Q: What does DFT-LDA give for polar orthorhombic (Pca21) Hf0.5Zr0.5O2 with Ge on 18.8% of the cation sites (stress-free, one quasi-random Hf13Zr13Ge6O64 cell) (remark: not checked against measurements; the polar phase is strongly distorted)?
A: The calculated band gap (counting any defect levels) is 3.4 eV.

Q: What does transition-state theory on HSE06-D3(BJ)//r2SCAN+rVV10 give for the reaction Mg(C5H5)2(g) + H* → MgC5H5* + C5H6(g) (exchange with a surface group; the molecule's C atom bonds to the surface group's H atom, and the rest of the molecule stays on the surface) at a surface N adatom on H-terminated AlN(0001)-(2×2) with N adatoms (slab model with a 1.00 nm² lateral cell) (remark: not checked against measurements; a higher saddle may lie on the way; the products lie above the transition state; the saddle covers only a later part of the step)?
A: The log10 of the rate constant of crossing the barrier in s⁻¹ (from the start of the path, 1100 °C) is 8.2, the log10 of the rate constant of crossing the barrier in s⁻¹ (from the start of the path, 1350 °C) is 8.9 and the log10 of the rate constant of crossing the barrier in s⁻¹ (from the start of the path, 1600 °C) is 9.4.

Q: What does r2SCAN+rVV10//rev-vdW-DF2 give for the reaction CH3CH* → CH3* + CH* on Al-terminated Al3Ti(110) (remark: the same calculation in rev-vdW-DF2 missed its lab check)?
A: The activation barrier from the adsorbed reactant is 1.38 eV.

Task: estimate the HSE06-D3(BJ)//r2SCAN+rVV10 result for the etch step (*O)3Ti(OH) + HF(g) + H2O(g) → (*O)3TiF + H2O(g) + H2O(g) (HF replacing OH, with H2O as the proton's relay; Ti in place of the reacting Si atom) on α-cristobalite SiO2 cut along the (101) plane and hydroxylated to 4.9 Q³ Si–OH groups per nm² (simulation box with 1.63 nm² in-plane area) (remark: not checked against measurements; a lower adsorbed state, with the proton already passed, may exist).
Answer: co-adsorption energy of both molecules before reaction (negative if bound) -1.37 eV

Q: What does HSE06 hybrid DFT give for an O vacancy with added 2 H near the interface of HfO2 on Si(001) (0.3 Å into the amorphous HfO2 from interface 1, the upper (001) face of Si against HfO2) (remark: one site in one model; the passivant doesn't stay bonded at the defect; its depth differs with its charge)?
A: The net spin moment (charge state +4) is 0.00 μB.

Task: estimate the r2SCAN + Boltzmann transport (3- and 4-phonon and isotope scattering) result for zinc-blende InP (F-43m) (300 K, relaxation-time approximation).
Answer: phonon mean free path (below which 10% of the heat is carried) 65 nm, phonon mean free path (below which 50% of the heat is carried) 640 nm and phonon mean free path (below which 90% of the heat is carried) 5000 nm

Q: What does ωB97M-V//ωB97X-D3(BJ) give for the Sr–Br bond in gas-phase SrBr (remark: not checked against measurements)?
A: The bond dissociation energy at 0 K is 3.47 eV.

Task: estimate the LAK with a full core hole on r2SCAN geometries result for an O atom (neighbours Ga at 1.84 Å (which has 4 O), Ga at 1.84 Å (4 O), Ga at 2.00 Å (5 O)) in a-Ga2O3 (defect-free quenched configuration #4, spectral broadening 1 eV, measured ZnO peak used as the energy calibration standard) (remark: not checked against measurements; a learned potential made the glass).
Answer: peak cross-section of the O K-edge absorption (1st of 3 peaks) 0.98 Mb, peak cross-section of the O K-edge absorption (2nd of 3 peaks) 0.98 Mb and peak cross-section of the O K-edge absorption (3rd of 3 peaks) 0.86 Mb

Q: What does GGA-PBEsol give for a 5-atom tantalum nucleus on the clean distorted cubic TaN(100) surface (lowest-energy flat-lying configuration) (remark: a soft, vacancy-free slab, unlike the real crystal)?
A: The shortest Ta-Ta distance within the cluster is 2.63 Å, the shortest distance to a surface N atom is 2.00 Å, the net Bader charge on the cluster is 1.40 e, the net Hirshfeld spin moment on the cluster is 0.0 μB and the adhesion energy against the free cluster frozen in this shape (positive if bound) is 19.62 eV.

Q: What does transition-state theory with Eckart tunneling on ωB97M-V//ωB97X-D3(BJ) give for the homogeneous gas-phase protolytic reaction between SiF4 and CH3OH producing SiF3OCH3 and HF (remark: this method missed its lab check on rates)?
A: The log10 of the reaction probability per collision (100 °C, high-pressure limit) is -14.9, the log10 of the reaction probability per collision (200 °C, high-pressure limit) is -12.7, the log10 of the reaction probability per collision (300 °C, high-pressure limit) is -11.3 and the log10 of the reaction probability per collision (400 °C, high-pressure limit) is -10.2.

Q: What does r2SCAN-D4/SMD//B3LYP-D4 with no outer waters give for the aqueous conversion of [Fe(CN)2(H2O)4]⁺ (octahedral, sextet, ligand bound by 2 C) to [Fe(CN)(HCN)(OH)(H2O)3]⁺ (octahedral, sextet, ligand bound by 1 C and 1 N, protonated at C) (balanced by liquid water; ligand, in any protonation state: cyanide) (remark: not checked against measurements)?
A: The standard Gibbs energy change at 25 °C is -17.2 kJ/mol.

Task: estimate the r2SCAN+rVV10//rev-vdW-DF2 result for NH2(ads) on Al3Sc(111), mixed Al–Sc termination (slab area 1.16 × 10⁻¹⁴ cm² per cell) (remark: not checked against measurements).
Answer: mean formation energy per adsorbate (0.9 per nm², against NH3(g) and H2(g)) -1.10 eV, mean formation energy per adsorbate (3.4 per nm², against NH3(g) and H2(g)) -1.10 eV, mean formation energy per adsorbate (5.2 per nm², against NH3(g) and H2(g)) -1.02 eV, mean formation energy per adsorbate (6.9 per nm², against NH3(g) and H2(g)) -0.98 eV, mean formation energy per adsorbate (8.6 per nm², against NH3(g) and H2(g)) -0.94 eV and mean formation energy per adsorbate (10.3 per nm², against NH3(g) and H2(g)) -0.92 eV